Calculations on Pt₅YGe (P4/mmm) with DFT-r2SCAN yield an electrons per atom (filled shells, Y 4d) of 2.2, a band centre from the Fermi level (filled shells, Y 4d) of -3.28 eV, an electrons per atom (filled shells, Pt 5d) of 9.0, a band centre from the Fermi level (filled shells, Pt 5d) of -3.10 eV, an electrons per atom (filled shells, Ge 4s) of 1.4 and a band centre from the Fermi level (filled shells, Ge 4s) of -9.92 eV.